Compound  Space group  Case  Theory  Remark  Result
fluorinated monoclinic HfO2(-111), with 18.3 F per nm²  -  surface Hf atom (bonded to 4 F and 4 O; 2.2 Å below the adsorbate-free surface's top heavy atom) beside intact adsorbed MoF6, coverage 0.76 per nm²  PBEsol ΔSCF on r2SCAN+rVV10 geometries  its lab check passed, but had no case like this; the surface is metastable, as it has a lower form; its calibration, in a metal, may not carry over; a bond of the surface opens; less sure for a transition metal in a compound  core-level Hf 4f7/2 binding energy (from the vacuum level of the adsorbate-free surface, calibrated to one measured line) 24.25 eV
clean Mo(110) surface  -  band of the Al-C stretch of CH3 bonded to Al (mixed with the rock of CH3 bonded to Al; one mode per cell) at the reacting site after the step AlMe2(OiPr) → AlMe(OiPr)* + Me*, 1.1 nm² surface cell  rev-vdW-DF2  the product may have lower forms  mean length of the stretching bonds 1.972 Å
α-Al$_{2}$O$_{3}$(0001) slab with a fluorinated surface holding 15.3 F per nm²  -  ligand transfer F* + AlCl2(CH3) → Cl* + AlFCl(CH3), which hands Cl to a top Al atom (originally bonded to 3 O and 3 F), 1.37 nm² supercell  transition-state theory on r2SCAN+rVV10  this method missed its lab check on barriers; a surface atom is also pulled from its site; the products lie above the transition state  log10 of the rate of crossing the barrier in s⁻¹ (from the gas at 1 Torr, per free site, 150 °C) -13.3; log10 of the rate of crossing the barrier in s⁻¹ (from the gas at 1 Torr, per free site, 250 °C) -10.7; log10 of the rate of crossing the barrier in s⁻¹ (from the gas at 1 Torr, per free site, 350 °C) -8.9; log10 of the rate constant of crossing the barrier in s⁻¹ (from the adsorbed state, 150 °C) -5.4; log10 of the rate constant of crossing the barrier in s⁻¹ (from the adsorbed state, 250 °C) -2.1; log10 of the rate constant of crossing the barrier in s⁻¹ (from the adsorbed state, 350 °C) 0.2
Hf$_{0.5}$Zr$_{0.5}$O$_{2}$ + 3.12 at.% Be (cation basis), orthorhombic Pbca, antipolar, with 1.56% of O sites empty to balance the dopant charge  -  ε$_{xx}$ = ε$_{yy}$ = 0% referred to the polar phase's (001) plane, this phase's own lowest-energy orientation, one SQS realization, Zr$_{16}$Hf$_{15}$BeO$_{63}$  DFT (PBEsol)  not checked against measurements  shortest edge of the pseudocubic cell 5.010 Å; middle edge of the pseudocubic cell 5.033 Å; longest edge of the pseudocubic cell 5.237 Å
rhombohedral perovskite AlLaO$_{3}$  -  H$_{i}$–Si$_{Al}$ complex, net charge 0 e  r2SCAN meta-GGA  such values missed their lab check, which had only other elements  initial-state La 3d binding-energy shift from the perfect crystal (mean over 2 atoms 2.4 Å from the defect's centre) -0.46 eV; initial-state Al 2p binding-energy shift from the perfect crystal (one atom 2.7 Å from the defect's centre) 0.25 eV; initial-state La 3d binding-energy shift from the perfect crystal (one atom 3.3 Å from the defect's centre) -0.40 eV; initial-state Al 2p binding-energy shift from the perfect crystal (one atom 4.2 Å from the defect's centre) -0.04 eV; initial-state La 3d binding-energy shift from the perfect crystal (one atom 5.1 Å from the defect's centre) -0.43 eV
amorphous Ga-Zn oxide (Ga:Zn = 5:1)  -  Zn atom (bonded to 4 O; to 3 O without the defect; 2.54 Å from the defect) at interstitial H (charge -1; as a hydroxyl; nearest metals Ga at 2.4 Å, Zn at 2.5 Å, Zn at 2.5 Å, Ga at 2.6 Å and Ga at 2.7 Å)  HSE06 on r2SCAN geometries  such values missed their lab check; a learned potential made the glass; metals trap two of the electrons; includes a lasting rearrangement of the glass  quadrupole coupling C_Q of ⁶⁷Zn 30.2 MHz
AlN(0001) with 3/4 ML OH and 1/4 ML H$_{2}$O on the Al top layer  -  recoil ejection of Al(OH) from the surface, single trajectory, recoil energy 12.62 eV, whole Al(OH) group kicked along the outward surface normal, 3 Al–N bonds to the surface, group's Al atom 2.28 Å below the topmost atom, 1.00 nm² cell, 0 K  r2SCAN molecular dynamics  may be off, as the trajectory didn't conserve energy well  gain in potential energy (at 120.03 fs) 10.51 eV; gain in potential energy (at 150.03 fs) 11.08 eV; gain in potential energy (at 181.53 fs) 10.08 eV
gaseous Mo(NtBu)2Br2  -  name: dibromobis(tert-butylimido)molybdenum  G0W0@ωB97X-D3(BJ)//ωB97X-D3(BJ)  not checked against measurements  binding energy of occupied level 1 (counted from the highest, with levels of like energy grouped) 9.1 eV; binding energy of occupied level 2 (counted from the highest, with levels of like energy grouped) 9.4 eV; binding energy of occupied level 3 (counted from the highest, with levels of like energy grouped) 9.6 eV; binding energy of occupied level 4 (counted from the highest, with levels of like energy grouped) 10.4 eV; binding energy of occupied level 5 (counted from the highest, with levels of like energy grouped) 10.7 eV; binding energy of occupied level 6 (counted from the highest, with levels of like energy grouped) 11.4 eV
amorphous Ta$_{2}$O$_{5}$ surface with OH at an areal density of 4.7 nm⁻²  -  surface Ta atom (bonded to 5 O, and to Br of the adsorbate; 1.9 Å below the adsorbate-free surface's top heavy atom) beside reacted HBr (split into Br (on Ta) and H (on O)), 0.79 nm⁻² coverage  HSE06 ΔSCF on r2SCAN+rVV10 geometries  its lab check passed, but had no case like this; one small patch, and a learned potential made the glass; the surface is metastable, as it has a lower form; its calibration, in a metal, may not carry over; other products may be lower; less sure for a transition metal in a compound  core-level Ta 4f7/2 binding energy (from the vacuum level of the adsorbate-free surface, calibrated to one measured line) 31.15 eV
cubic Sc2O3  Ia-3  interstitial Mo, with the pure elements as reservoirs  HSE06 hybrid DFT  a lower state may be missing; a hybrid suits this metal reservoir poorly; not checked against measurements  formation energy with Fermi level in mid gap 3.54 eV; most stable charge with Fermi level in mid gap 3 e; formation energy with Fermi level at valence band top (charge +5) -8.01 eV; formation energy with Fermi level at valence band top (charge +4) -6.68 eV; formation energy with Fermi level at valence band top (charge +3) -5.03 eV; formation energy with Fermi level at valence band top (charge +2) -2.12 eV
H-terminated Ge(111)  -  reaction H* + H* → H2(g) (recombinative desorption) at two neighbouring top atoms (Ge-H and Sn-H), 1.25 nm² supercell  transition-state theory on rev-vdW-DF2//r2SCAN+rVV10  r2SCAN+rVV10 missed its lab check on barriers  log10 of the rate constant of crossing the barrier in s⁻¹ (300 °C) 3.5; log10 of the rate constant of crossing the barrier in s⁻¹ (400 °C) 5.0; log10 of the rate constant of crossing the barrier in s⁻¹ (500 °C) 6.0
O diffusion into the Al/Co-terminated CoAl(110) surface  -  10.3 oxygen adatoms per square nanometer (7 per cell), all left on the surface but the most weakly bound, which moves from its best buried site no deeper than 2.15 Å to its best site 2.15 to 4.3 Å deep  BEEF-vdW on rescaled rev-vdW-DF2 geometries  not checked against measurements; metastable, as a structure with another adatom moved lies lower; not the effective barrier, as the route passes a lower minimum that would trap the atom  energy of the saddle point relative to the starting site (without zero-point energy) 1.35 eV
clean rutile TiO$_{2}$(110)  -  ordered monolayer of the carboxylic acid C7H6O2 (R-COOH → RCOO* + H*, R = phenyl, H* on a surface anion), Γ = 3.49 molecules nm⁻², 2/cell  BEEF-vdW on rev-vdW-DF2 geometries  not checked against measurements; sensitive to the slab's thickness  reaction energy per molecule (from the uncoated surface and the gas, negative if favourable) -1.35 eV
polar orthorhombic Hf$_{0.5}$Zr$_{0.5}$O$_{2}$ (space group 29) with cation-site Zn at 3.12% and compensating O vacancies on 1.56% of the O sublattice  -  ε$_{xx}$ = ε$_{yy}$ = -2% referred to the polar phase's (001) plane, this phase's own lowest-energy orientation, one SQS realization, Zr$_{16}$Hf$_{15}$ZnO$_{63}$  r2SCAN meta-GGA  not checked against measurements  shortest edge of the pseudocubic cell 4.948 Å; middle edge of the pseudocubic cell 5.155 Å; longest edge of the pseudocubic cell 5.281 Å
non-crystalline InGaZnO$_{4}$ formed by cooling at 3 kelvin per picosecond  -  hydroxyl's O at interstitial H (charge +1)  LAK on r2SCAN geometries  such values missed their lab check; a learned potential made the glass; some sites include a lasting rearrangement of the glass  size of the quadrupole coupling C_Q of ¹⁷O (mean over the 4 sites where it's bonded to 1 In and 1 Ga) 5.43 MHz
dissociation of adsorbed SiCl$_{2}$ into adsorbed SiCl and Cl on the O-covered, Si-terminated CoSi$_{2}$(111) surface (10.8 O nm⁻²)  -  supercell area of 1.12 nm²  harmonic transition-state theory on rev-vdW-DF2  this method missed its lab check on clean surfaces' barriers; the surface itself rearranges; the layer rearranges into a lower form than its reference; an adsorbed state may be short-lived; the layer has a lower arrangement that the search missed; may include a further rebuilding of the surface; only an estimate, as no saddle converged; may be too fast, as any rise to the separated fragments isn't counted  log10 of the backward rate constant in s⁻¹ (300 °C, per site at unit coverages) 4.0
hydroxylated (010) face of beta-Ga$_{2}$O$_{3}$ bearing 5.8 terminal and 5.8 bridging OH groups per square nanometer  -  surface Ga atom (bonded to 4 O, and to S of the adsorbate; 1.9 Å below the adsorbate-free surface's top heavy atom) beside the adsorbed product of the step OH* + H2S → SH* + H2O, 0.73 nm⁻² coverage  PBEsol ΔSCF on r2SCAN+rVV10 geometries  its lab check passed, but had no case like this; the product may have lower forms  core-level Ga 2p3/2 binding-energy shift (relative to the substrate's own line) 0.10 eV
Ru  P63/mmc  randomly placed I atoms on Ru sites, 6.2 per 100 lattice sites  DFT (PBEsol)  -  density 12.4 g/cm³; volume change from the perfect crystal with as many sites (uncertain by 0.5 points or more) 3.6 %
C-doped AlN (P63mc, 6.25% of Al sites substituted, 3.0×10²¹ cm⁻³)  -  q = 0 dopants in a periodic supercell, undoped-host r2SCAN lattice parameters, site symmetry C$_{s}$, scalar-relativistic  r2SCAN meta-GGA  not checked against measurements; one dopant per cell can't show mixed charge states  number of free carriers per dopant in the host's bands 0.00
sphalerite-structure Zn$_{0.67}$Mg$_{0.33}$O:Sr (16.7 at.% of cations)  -  0 GPa, Zn$_{24}$Mg$_{16}$Sr$_{8}$O$_{48}$ quasirandom supercell, single configuration  HSE06 on r2SCAN+rVV10 geometries  not checked against measurements  energy relative to the wurtzite phase 36.1 meV per formula unit
(100)-cut slab of B1-GaN (Fm-3m) with 8 cationic layers and vacuum on both sides  -  2 adsorbed H$_{2}$O per face in a 2×2 cell (36 Å²)  r2SCAN+rVV10  not checked against measurements; it may have no barrier to the lower form; sensitive to the arrangement of H; only metastable  magnitude of the difference between its faces' vacuum levels 0.00 eV; change in ionisation energy from the bare film (from the bulk band edge, mean of both faces) -3.39 eV
Na at an Ta site in a-Ru$_{37}$Ta$_{37}$N$_{26}$  -  average over sites  r2SCAN meta-GGA  not checked against measurements; a learned potential made the glass; only 1 site gave a value; sites were chosen for an easy hop of the host's atom  binding energy to a neighbouring Ta vacancy (positive if they attract) -0.33 eV; activation energy of the vacancy hop relative to Ta's own (barrier difference less binding) -0.69 eV
Al-terminated θ-CuAl$_{2}$(001) surface with one Al atom at 2.3 Å depth replaced by Sc  -  -  RPBE on rescaled rev-vdW-DF2 geometries  the same calculation in rev-vdW-DF2 missed its lab check on pure metals  substitution energy (Sc taken from solid Sc, Al returned to solid Al) -0.49 eV; segregation energy (from the like site 4.7 Å deep, negative if this site is favored) 0.24 eV
the gas-phase ligand exchange NbI5 + SiH2Cl2 → NbHI4 + SiHCl2I  -  -  CCSD(T)//ωB97X-D3(BJ)  not checked against measurements  reaction enthalpy at 298 K 12.0 kJ/mol